Within transition-state theory on ωB97M-V//r²SCAN+rVV10, RuO4 adsorbed on alpha-cristobalite SiO2(101) with 4.9 surface hydroxyls per nm² present as single silanols (slab cell with a surface area of 1.63 nm²) (remark: not checked against measurements) is found to have an Arrhenius activation energy E_a,des for desorption of the intact molecule, T = 250 °C of 0.31 eV, a lg(k_des/s⁻¹), molecular desorption, T = 150 °C of 11.5, a lg(k_des/s⁻¹), molecular desorption, T = 250 °C of 12.2, a lg(k_des/s⁻¹), molecular desorption, T = 350 °C of 12.6 and a lg(k_des/s⁻¹), molecular desorption, T = 450 °C of 13.0.
An O atom (bonded to 1 In, 2 Ga and 1 Zn; 2.83 Å from the defect) at interstitial H (charge -1; as H on metal; nearest metals In at 1.9 Å, In at 1.9 Å, Ga at 2.8 Å, Ga at 2.8 Å and Zn at 3.2 Å) in InGaZnO4 in the amorphous state was studied in r2SCAN meta-GGA (remark: such values missed their lab check; a learned potential made the glass; usually not the lowest form at this charge; includes a lasting rearrangement of the glass), where its ¹⁷O NMR quadrupolar coupling parameter C_Q equals -2.47 MHz and its η_Q equals 0.25.
The reaction [CH3S]* + Hf(NMe2)4 → NMe2* + [CH3S]Hf(NMe2)3 (Hf(NMe2)4 = tetrakis(dimethylamido)hafnium) at a full inhibitor layer of methanethiol (bound by MeSH + OH* → CH3S* + H2O; 3.3 per nm²), less one molecule per cell, on amorphous HfO2 with 6.7 OH/nm² (lateral cell area 1.19 nm², under 10 Pa of gas) was studied in transition-state theory on r²SCAN+rVV10 (remark: not checked against measurements; from a constrained structure, not a true saddle; in the adsorbed product the ligand only bridges to the surface; one patch of a glass that a learned potential made; the products lie above the transition state; with estimated vibrations), where its log10(net TOF / s⁻¹) at 150 °C, without competing reactions equals 0.6, its log10(net TOF / s⁻¹) at 250 °C, without competing reactions equals 1.0 and its log10(net TOF / s⁻¹) at 350 °C, without competing reactions equals 1.2.
monoclinic (P21/c) HfO2 with Sc on 6.25% of the cation sites and compensating vacancies on 1.56% of the O sites (clamped to the polar phase's (111) plane at -2% biaxial strain, in its own lowest orientation, one quasi-random Hf30Sc2O63 cell) was studied in r2SCAN meta-GGA (remark: not checked against measurements; the monoclinic phase is strongly distorted), where its shortest pseudocubic lattice parameter equals 5.036 Å, its intermediate pseudocubic lattice constant equals 5.148 Å and its longest pseudocubic axis equals 5.343 Å.
the reaction N2H4* → NH2NH* + H* on Ru(0001) precovered with 1.3 PhEt per nm² (1.59 nm² cell, PhEt: ethylbenzene) was studied in RPBE//rev-vdW-DF2 (remark: any barrier to entering the layer is left out), where its TS energy vs. gas-phase reactant equals 0.70 eV.
Within HSE06 hybrid DFT, N on O's site in HfZrO4 (space group Pc) (polar orthorhombic phase, Hf and Zr in alternate (001) planes, charge +2, spin 1/2, on the O site with 2 Hf and 1 Zr at a mean 2.11 Å, about C1 symmetry, nucleus: O with 1 N at 1.38 Å, 2 Hf at 2.21 to 2.29 Å and 1 Zr at 2.45 Å, 1.38 Å from the atom with the most spin) is found to have a ¹⁷O HFC principal value A_ii (lowest in magnitude) of 10.3 MHz, a ¹⁷O HFC principal value A_ii (second largest in magnitude) of 13.9 MHz, a principal component of A(¹⁷O) with the largest absolute value of -63.8 MHz and a core-polarization contribution to the ¹⁷O isotropic hyperfine coupling constant of 19.0 MHz.
Within optB88-vdW//rev-vdW-DF2, the reaction MoCp(NO)* → Mo(NO)* + (Cp)* on Mo(110) (remark: the same calculation in rev-vdW-DF2 missed its lab check; the path may rise further; only an estimate, as no saddle converged) is found to have a barrier height from the adsorbed reactant to the transition state of 1.00 eV.
4H-SiC:As (P63mc, [As] = 1.3×10²¹ cm⁻³, 2.78% of Si sites) (dopants: neutral and periodic, site: quasi-cubic, neighbors: 4 C, lattice: undoped r2SCAN, site symmetry: 3m, SOC: off) was studied in HSE06 on r²SCAN geometries (remark: not checked against measurements; another form is close in energy, and other methods may prefer it), where its v_doped/v_undoped (band velocity at the Fermi surface, supercell folding corrected) equals 0.97, its spectral weight retained by the unfolded band at E_F equals 95 %, its fraction of the band's weight on arsenic at the Fermi surface equals 6.0 % and its site-projected band weight at the Fermi surface (replaced atom, before doping) equals 1.9 %.